First-principles data

At the OFR2 level, intermetallic AgAuIn4 (space group P4/mmm, No. 123) (remark: doubtful: it includes the strain energy of another functional's geometry) shows an energy of mixing from AuIn2 and AgIn2 in the Fm-3m structure of 0.163 meV/atom.